Simulation summary

crystal	symmetry	functional	atomic volume [A^3/atom]
Nb₂TiPdSi₄	No. 6	GGA-PBEsol	14.8